With r2SCAN, we obtain for Sc₂FeRh₉ in #123 a ρλ figure of merit along the worst transport axis of 11.8 ×10⁻¹⁶ Ω m² and a spin polarization of the current of 3 %. Calculations on ZrIrP in #11 with r2SCAN yield a ρλ figure of merit along the worst transport axis of 61.9 ×10⁻¹⁶ Ω m². Calculations on CuAu₄Al₃ in #139 with r2SCAN yield a ρλ figure of merit along the worst transport axis of 16.7 ×10⁻¹⁶ Ω m². With r2SCAN, we obtain for CoPd₆Au in #123 a ρλ figure of merit along the worst transport axis of 10.5 ×10⁻¹⁶ Ω m² and a spin polarization of the current of 29 %. Calculations on SrNiCuGa in R3m with r2SCAN yield a ρλ figure of merit along the worst transport axis of 36.2 ×10⁻¹⁶ Ω m². With r2SCAN, we obtain for TaNb₆Mo₃ in #11 a ρλ figure of merit along the worst transport axis of 8.73 ×10⁻¹⁶ Ω m². With r2SCAN, we obtain for CaRu4P3 in P4/mmm a ρλ figure of merit along the worst transport axis of 14.6 ×10⁻¹⁶ Ω m². With r2SCAN, we obtain for ordered Sr₀.₅Ca₁.₅Cu in #12 a ρλ figure of merit along the worst transport axis of 25.1 ×10⁻¹⁶ Ω m². Calculations on Sc₅Hf₅Si₆ in #38 with r2SCAN yield a ρλ figure of merit along the worst transport axis of 26.0 ×10⁻¹⁶ Ω m². With r2SCAN, we obtain for Sc3GaB4 in Pmmm a ρλ figure of merit along the worst transport axis of 23.9 ×10⁻¹⁶ Ω m². Calculations on La₂Ni₄ZnGe₃ in #115 with r2SCAN yield a ρλ figure of merit along the worst transport axis of 25.5 ×10⁻¹⁶ Ω m². With r2SCAN, we obtain for LaCo₁₂B₆ in #166 a ρλ figure of merit along the worst transport axis of 18.7 ×10⁻¹⁶ Ω m² and a spin polarization of the current of 55 %. With r2SCAN, we obtain for Y₄InN₃ in #194 a ρλ figure of merit along the worst transport axis of 361 ×10⁻¹⁶ Ω m². With r2SCAN, we obtain for YNi₂Ge₂ in #129 a ρλ figure of merit along the worst transport axis of 19.0 ×10⁻¹⁶ Ω m². Calculations on Y₃CuN in #63 with r2SCAN yield a ρλ figure of merit along the worst transport axis of 124 ×10⁻¹⁶ Ω m² and a spin polarization of the current of 7 %. With r2SCAN, we obtain for TiCu₇Al₅ in #44 a ρλ figure of merit along the worst transport axis of 19.9 ×10⁻¹⁶ Ω m².